Calculated properties

PET-OMAD-S (machine-learned potential) predicts that a neutral vacant Cu site (site 1 of 3) in monoclinic MgCu9In2 [C2/m] (36-atom cell, from the pure elements) has a defect formation energy of 0.48 eV.

DFT-LDA gives a neutral O interstitial in ScIn2AlN4 [R-3m] (32-atom cell, from the pure elements) (remark: doubtful: it includes the strain energy of another functional's geometry) a defect formation energy of -0.51 eV.

HSE06 hybrid DFT predicts that a neutral Ga-on-S antisite in BaCu2GaS4 [I-42m] (32-atom cell, from the pure elements) (remark: doubtful: it includes the strain energy of another functional's geometry) has a defect formation energy of 0.81 eV.

PET-MAD-S 1.6 (machine-learned potential) gives a neutral vacant Al site in monoclinic AuCu3Al2 [C2/c] (48-atom cell, from the pure elements) a defect formation energy of 1.24 eV.

PET-MAD-S 1.6 (machine-learned potential) predicts that a neutral vacant Ge site (next to 3 Ge, 5 Mo and 2 Si) in monoclinic Mo3Ge4Si2 [C2/m] (27-atom cell, from the pure elements) has a defect formation energy of 1.38 eV.

DFT (PBEsol) gives a neutral vacant La site in trigonal La3RhAl3Ge2 [P31m] (27-atom cell, from the pure elements) a defect formation energy of 3.47 eV.

HSE06 hybrid DFT gives a neutral Pd-on-Ag antisite (next to 8 Ba) in monoclinic Ba6PdAg5 [C2/m] (36-atom cell, from the pure elements) (remark: doubtful: it includes the strain energy of another functional's geometry) a defect formation energy of -0.94 eV.

r2SCAN meta-GGA gives a neutral vacant Nb site (site 2 of 3) in trigonal TaNb3V2C3 [P3m1] (36-atom cell, from the pure elements) a defect formation energy of 4.63 eV.

DFT (PBEsol) predicts that a neutral Co-on-Ag antisite in cubic CoAgAl2 [Fm-3m] (32-atom cell, from the pure elements) has a defect formation energy of -1.53 eV.

HSE06 hybrid DFT predicts that a neutral Au-on-Zr antisite (11-fold site) in trigonal Zr6AuBi2 [P31m] (27-atom cell, from the pure elements) (remark: doubtful: it includes the strain energy of another functional's geometry) has a defect formation energy of 1.58 eV.

HSE06 hybrid DFT predicts that a neutral vacant Ni site (site 1 of 2) in G-phase Ti6Ni7Al16 (29-atom cell, from the pure elements) (remark: doubtful: it includes the strain energy of another functional's geometry) has a defect formation energy of 1.92 eV.

PET-MAD-S 1.6 (machine-learned potential) gives a neutral As self-interstitial in orthorhombic Sr2Pd3AsP2 [Immm] (32-atom cell, from the pure elements) a defect formation energy of 2.02 eV.

MS0 predicts that a neutral Ag vacancy in Sc2MnAgC [P4/mmm] (30-atom cell, from the pure elements) (remark: not the ground state; doubtful: it includes the strain energy of another functional's geometry) has a defect formation energy of 2.10 eV.

HSE06 hybrid DFT predicts that a neutral vacant I site (4-fold site) in rhombohedral Na2YAgI6 [R3] (30-atom cell, from the pure elements) (remark: doubtful: it includes the strain energy of another functional's geometry) has a defect formation energy of 3.08 eV.

DFT (PBEsol) predicts that a neutral vacant vanadium site in tetragonal VCuZn6 [P4/mmm] (32-atom cell, from the pure elements) has a defect formation energy of 0.13 eV.

HSE06 hybrid DFT predicts that a neutral Y interstitial in YCu6O8Cl [Fm-3m] (32-atom cell, from the pure elements) (remark: doubtful: it includes the strain energy of another functional's geometry) has a defect formation energy of -5.52 eV.